According to r2SCAN, trigonal zinc silicon nitride (ZnSiN2) (P3m1, #156) ([11-20] axis strained uniaxially by +1.5%) has a unit-cell parameter a of 3.044 angstrom, a lattice parameter c of 5.210 angstrom, a mass per unit volume of 4.777 g/cm3, a mean nearest-neighbor separation of 1.776 angstrom, a shortest Si nearest-neighbour distance of 1.646 angstrom and a distance from Si to its farthest first-shell neighbor of 1.646 angstrom. In experiments on unstrained GaTe (hexagonal, layered, P63/mmc), a = 4.02, c = 16.71 Å. In experiments on unstrained GaTe (monoclinic, C2/m), the density is 5.44 g/cm³. According to r2SCAN+D3(BJ), hexagonal gallium telluride (P6_3/mmc, #194) ([1-100] axis strained uniaxially by +2.4%) has a unit-cell parameter a of 4.137 angstrom, a lattice parameter c of 16.92 angstrom, a mass per unit volume of 5.304 g/cm3, a mean nearest-neighbor separation of 2.548 angstrom, a shortest Te nearest-neighbour distance of 2.669 angstrom and a distance from Te to its farthest first-shell neighbor of 2.688 angstrom. According to r2SCAN, orthorhombic V6AlSn (Amm2, #38) has a unit-cell parameter a of 4.330 angstrom, a cell parameter along the b axis of 5.934 angstrom, a lattice parameter c of 8.987 angstrom, a mass per unit volume of 6.492 g/cm3 and a mean nearest-neighbor separation of 2.563 angstrom. At the r2SCAN level, monoclinic In3N2As (Cm, #8) shows a unit-cell parameter a of 6.526 angstrom, a cell parameter along the b axis of 11.40 angstrom, a lattice parameter c of 3.767 angstrom, a mass per unit volume of 6.495 g/cm3, a mean nearest-neighbor separation of 2.243 angstrom and an average distance from In to its 2 nearest neighbors of 2.193 angstrom. Experimentally, MgCu2SnSe4 (tetragonal, I-42m) has a density of 5.197 g/cm³ (polycrystal, calculated from X-ray cell). At the r2SCAN level, kesterite-type MgCu2SnSe4 shows a unit-cell parameter a of 5.754 angstrom, a lattice parameter c of 11.60 angstrom, a mass per unit volume of 5.068 g/cm3, a mean nearest-neighbor separation of 2.458 angstrom and an average distance from Cu to its 4 nearest neighbors of 2.423 angstrom. At the r2SCAN level, monoclinic Cu10InSn (C2/m, #12) (-1.6% biaxial strain parallel to (010)) shows a unit-cell parameter a of 7.616 angstrom, a cell parameter along the b axis of 7.852 angstrom, a lattice parameter c of 5.522 angstrom, a mass per unit volume of 9.303 g/cm3, a mean nearest-neighbor separation of 2.516 angstrom and a shortest Sn nearest-neighbour distance of 2.613 angstrom. Measurements on GeTe (rhombohedral, R3m) at ambient pressure find a = 4.164, c = 10.69 Å (298 K, hexagonal axes). Measurements on GeTe (rhombohedral, low-temperature, R3m) at ambient pressure find a density of 6.2 g/cm³ (experimental density). At the r2SCAN level, α-GeTe (R3m) (at 2 GPa) shows a unit-cell parameter a of 4.148 angstrom, a lattice parameter c of 10.65 angstrom, a mass per unit volume of 6.285 g/cm3, a mean nearest-neighbor separation of 2.803 angstrom, a shortest Te nearest-neighbour distance of 2.803 angstrom and a distance from Te to its farthest first-shell neighbor of 3.181 angstrom. According to r2SCAN, cubic Zr6AuSn (Pm-3, #200) has a unit-cell parameter a of 5.564 angstrom, a mass per unit volume of 8.322 g/cm3, a mean nearest-neighbor separation of 2.819 angstrom and an average distance from Zr to its 14 nearest neighbors of 3.233 angstrom. At the r2SCAN level, tetragonal Al8NP7 (P-4m2, #115) shows a unit-cell parameter a of 7.556 angstrom, a lattice parameter c of 5.301 angstrom, a mass per unit volume of 2.451 g/cm3 and a mean nearest-neighbor separation of 2.228 angstrom. According to r2SCAN, tetragonal V2Pd (P4/nmm, #129) has a unit-cell parameter a of 2.980 angstrom, a lattice parameter c of 9.328 angstrom, a mass per unit volume of 8.353 g/cm3 and a mean nearest-neighbor separation of 2.569 angstrom. At the r2SCAN level, CdIn2GeSbAs3 (Cm) (-1.5% uniaxial strain along [010]) shows a unit-cell parameter a of 8.714 angstrom, a cell parameter along the b axis of 8.586 angstrom, a lattice parameter c of 7.409 angstrom, a mass per unit volume of 5.594 g/cm3, a mean nearest-neighbor separation of 2.545 angstrom and a shortest Sb nearest-neighbour distance of 2.628 angstrom. At the r2SCAN level, monoclinic Ac2Lu2Te5S (Cm, #8) shows a unit-cell parameter a of 13.96 angstrom, a cell parameter along the b axis of 4.307 angstrom, a lattice parameter c of 10.98 angstrom, a mass per unit volume of 7.418 g/cm3, a mean nearest-neighbor separation of 2.998 angstrom and a conventional unit-cell parameter β of 91.72 degrees. At the r2SCAN level, rhombohedral NiAgCu3 (R3m, #160) shows a unit-cell parameter a of 2.620 angstrom, a lattice parameter c of 31.56 angstrom, a mass per unit volume of 9.488 g/cm3 and a mean nearest-neighbor separation of 2.519 angstrom. According to r2SCAN, GaAl2PAs2 (I-4m2) has a unit-cell parameter a of 3.968 angstrom, a lattice parameter c of 16.77 angstrom, a mass per unit volume of 3.830 g/cm3, a mean nearest-neighbor separation of 2.418 angstrom, a shortest P nearest-neighbour distance of 2.392 angstrom and a distance from P to its farthest first-shell neighbor of 2.392 angstrom. According to HSE06, LiSr2AgO4 (P4/mmm) (-3% uniaxial strain along [001]) has a unit-cell parameter a of 5.720 angstrom, a lattice parameter c of 3.298 angstrom, a mass per unit volume of 5.449 g/cm3, a mean nearest-neighbor separation of 2.155 angstrom, a shortest Li nearest-neighbour distance of 2.050 angstrom and a distance from Li to its farthest first-shell neighbor of 2.050 angstrom. At the r2SCAN level, VNi2Al3 (P4/mmm) shows a unit-cell parameter a of 2.781 angstrom, a lattice parameter c of 9.712 angstrom, a mass per unit volume of 5.509 g/cm3 and a mean nearest-neighbor separation of 2.507 angstrom.